Computed values

At the HSE06 level, Ni2AlRu3 in P3m1 shows a volume of 12.5 Å³/atom. At the HSE12 level, AuTaHf in P4/nmm shows a volume of 19.0 Å³/atom.